Formula  System  Method  Remark  Result
a-WO3 surface (4.1 OH nm⁻²) representing the native oxide of tungsten  reaction Mo(PhEt)2 → Mo(PhEt)* + PhEt (Mo(PhEt)2 = bis(ethylbenzene)molybdenum), 1.46 nm² cell  rev-vdW-DF2//r2SCAN+rVV10  not checked against measurements; one patch of a glass that a learned potential made  reaction energy between isolated reactants and isolated products -0.26 eV
bare Cu(111)  bis(ethylcyclopentadienyl)ruthenium adsorbed on a full inhibitor layer of butylsilane (bound by SiH3(nBu) → SiC4H11* + ½ H2; 6.1 per nm²), less one molecule per cell,, 1.48 nm² cell  transition-state theory on optB88-vdW//r2SCAN+rVV10  not checked against measurements; with estimated vibrations  molecular desorption activation energy from the local Arrhenius slope at 250 °C 1.01 eV; log10 of the rate coefficient for molecular desorption in s⁻¹ at 150 °C 6.2; log10 of the rate coefficient for molecular desorption in s⁻¹ at 250 °C 8.5; log10 of the rate coefficient for molecular desorption in s⁻¹ at 350 °C 10.1